First-principles data

| formula | symmetry | theory | calculated bandgap energy [eV] |
|---|---|---|---|
| CrCmS$_{3}$ | Pnma, No. 62 | HSE06 | 1.18 |